r2SCAN+rVV10 run on glassy Ta2O5, reaction Ta-O + NH3 → Ta-NH2 + H-O of one molecule with one Ta-O bond, at one 2.04 Å bond picked for a low transition state, with the attacked Ta bonded to 6 O, and the leaving O to 2 Ta at an angle of 110° to the bond, with the molecule beside it, before it reacts (remark: a learned potential made the glass; other bonds change too) finished: interatomic distance from the attacked Ta center to the leaving-group O = 2.04 Å, Ta(attacked)–N(molecule) distance = 4.24 Å, separation of the migrating hydrogen from the molecule-derived nitrogen = 1.03 Å, distance between the leaving O and the transferred H = 3.04 Å